Calculated properties

SrMgAgZn (R3m, No. 160), neutral magnesium-on-silver antisite, 32-atom cell
functional: DFT-PBEsol
electronic density of states near the Fermi level (within about 0.4 eV): 0.567 states/eV per atom

tetragonal antiperovskite Li₂HOCl, neutral chlorine vacancy, 40-atom cell, from the pure elements
functional: r2SCAN+D3(BJ)
energy of formation: 5.22 eV

HfNbCr₄ (F4̄3m, No. 216)
functional: r2SCAN+rVV10
electronic density of states near the Fermi level (within about 0.4 eV): 0.661 states/eV per atom

TaNbMo₂C₂ (P3m1, No. 156), scandium replacing tantalum, 1 in 4
functional: DFT-HSE06
energy of substitution: 0.14 eV

SnGe12Si3 (P3m1), neutral Ge vacancy (site 11 of 12), 64-atom cell, from the pure elements
functional: DFT (LDA)
remark: doubtful
energy of formation: 2.36 eV

Sr₂PdGa₃ (P6̄m2, No. 187)
functional: PET-MAD-S 1.6 (machine-learned potential)
Voigt–Reuss–Hill shear modulus: 28.97 GPa
Hill Young's modulus EH: 73.30 GPa
C11: 109.6 GPa
C12: 42.01 GPa
C13: 29.22 GPa
C33: 66.62 GPa

ZrNbFe₂AsP (Pmn2₁, No. 31)
functional: DFT (LDA)
remark: doubtful: it includes the strain energy of another functional's geometry
formation energy per atom: -0.97 eV atom⁻¹

Ga₂AlAs₃ (R3, No. 146), zinc replacing aluminum (site 2 of 2), 1 in 4
functional: DFT-HSE06
remark: doubtful: it includes the strain energy of another functional's geometry
energy of substitution: 1.40 eV

SrMnF₅ (C2/c, No. 15), bromine replacing fluorine (site 1 of 3), 1 in 20
functional: DFT-HSE06
remark: not the ground state; doubtful
calculated widest gap in the density of states around EF: 2.956 eV

W₃Cr₂(0 0 1) slab (P4/mmm, No. 123), 7.6 Å film
functional: DFT-r2SCAN
average nearest-neighbour interatomic distance: 2.556 angstrom
vertical distance between the film's topmost and bottommost nuclei: 5.703 angstrom
minimum atomic pair distance r_min: 2.537 angstrom

Ag₉Cu(1 0 1) slab (P4/m, No. 83), 10.1 Å film
functional: DFT-r2SCAN
electronic density of states near the Fermi level (within about 0.2 eV): 0.272 states/eV per atom

AgCu₂PS₄ (Pmn2₁, No. 31), mercury replacing silver, 1 in 4
functional: DFT-r2SCAN
unit cell dimension a: 7.792 angstrom
b: 6.223 angstrom
c: 6.181 angstrom
⟨dNN⟩ (dopant site, 4-fold coordination): 2.759 angstrom
volume change per atom: 1.452 %

CaF2 (Pnma), Ce substituting for Ca, 1 in 8
functional: DFT-PBEsol
calculated widest gap in the density of states around EF: 7.263 eV
calculated E_gap (HOMO-LUMO): 0.000 eV
experiment: undoped CaF2 (Fm-3m): band gap = 12.0 eV (298 K)

RbMnO₂ (P1̄, No. 2), sulfur replacing oxygen (site 4 of 6), 1 in 12
functional: DFT-r2SCAN
remark: not the ground state
energy of substitution: 2.10 eV

InGa₅Se₅S (Cm, No. 8), neutral selenium self-interstitial, 36-atom cell
functional: rVV10
calculated widest gap in the density of states around EF: 0.393 eV
calculated E_gap (HOMO-LUMO): 0.393 eV

Zn₄S₃Te (P4̄m2, No. 115), neutral sulfur vacancy (site 1 of 2), 32-atom cell, from the pure elements
functional: MACE-MPA-0 (machine-learned potential)
energy of formation: 3.58 eV

Nb6WRh (I4/mmm), (100) surface, 6.8 Å film
functional: DFT-HSE06
electronic density of states near the Fermi level (within about 0.2 eV): 0.827 states/eV per atom

SrCaNCl (R3m, No. 160)
functional: DFT-r2SCAN
remark: doubtful
hole conductivity effective mass (directional harmonic mean): 2.817 m₀

PtNi₂Sn₄ (R3̄m, No. 166), neutral tin self-interstitial, 28-atom cell
functional: r2SCAN+SOC
electronic density of states near the Fermi level (within about 0.4 eV): 0.343 states/eV per atom

Pd2NiGe4 (R-3m), (11-20) surface, 5.8 Å film
functional: DFT-HSE06
remark: doubtful
electronic density of states near the Fermi level (within about 0.2 eV): 0.281 states/eV per atom

GdP5 (P21/m), (001) surface, 5.2 Å film
functional: DFT-PBEsol
remark: doubtful: the cells may differ in a second way, such as a distortion that only some of them made, so their differences needn't come from the stated change
vertical distance between the film's topmost and bottommost nuclei: 6.326 angstrom
minimum atomic pair distance r_min: 2.133 angstrom

TaNbMo₂P₄ (P3m1, No. 156), neutral phosphorus vacancy (site 7 of 8), 48-atom cell
functional: MS0
electronic density of states near the Fermi level (within about 0.4 eV): 0.454 states/eV per atom

Cs₂CdI₄ (cesium tetraiodocadmate) (P2₁/m, No. 11), gallium replacing cadmium, 1 in 4
functional: PET-OMat-S (machine-learned potential)
energy of substitution: 0.99 eV

Hf₆CuTe₂(101̄0) slab (P6̄2m, No. 189), 19.5 Å film
functional: DFT-PBEsol
specific surface energy: 1.46 J m⁻²